{"compound": "CdGaAsS (11-20)", "space_group": "R3m", "system": "thickness t = 4.0 Å", "method": "LDA", "theoretical smallest direct gap [eV]": 2.326}
{"compound": "HgZnSSe (010)", "space_group": "Pm", "system": "thickness t = 14.1 Å", "method": "HSE06", "theoretical smallest direct gap [eV]": 1.781}
{"compound": "PbCdSnS3", "space_group": "P3m1", "system": "(11-20) surface, 4.0 Å film", "method": "PBEsol+D3", "theoretical smallest direct gap [eV]": 1.851}
{"compound": "Pb2CdSnSe4 (11-20)", "space_group": "R3m", "system": "thickness t = 6.3 Å", "method": "PBEsol", "remark": "doubtful: the gap is so narrow that the bands may be crossed or inverted", "theoretical smallest direct gap [eV]": 0.199}
{"compound": "Rb2LiRhH6", "space_group": "P-3m1", "system": "(11-20) surface, 8.9 Å film", "method": "PBEsol", "theoretical smallest direct gap [eV]": 2.392}
{"compound": "Cu2InAlSe4 (100)", "space_group": "I-42m", "system": "thickness t = 11.3 Å", "method": "r2SCAN", "theoretical smallest direct gap [eV]": 0.739}
{"compound": "KScO2", "space_group": "P63/mmc", "system": "(11-20) surface, 4.8 Å film", "method": "HSE12", "theoretical smallest direct gap [eV]": 3.576}
{"compound": "GaNbO4", "space_group": "Pnc2", "method": "LDA", "theoretical smallest direct gap [eV]": 3.250}
{"compound": "Hg2Zn2S3Te (11-20)", "space_group": "P3m1", "system": "thickness t = 6.1 Å", "method": "PBEsol", "theoretical smallest direct gap [eV]": 1.471}
{"compound": "MgSnGe2O6", "space_group": "R3", "system": "freestanding sheet, 1-layer", "method": "HSE06", "theoretical smallest direct gap [eV]": 5.040}
{"compound": "Fr5Br4I", "space_group": "Immm", "method": "HSEsol", "theoretical smallest direct gap [eV]": 4.374}
{"compound": "ZrOTe", "space_group": "P4/nmm", "system": "sheet, 2 layers", "method": "HISS+SOC", "theoretical smallest direct gap [eV]": 1.614, "hole mass (harmonic mean over directions) [m_e]": 0.263}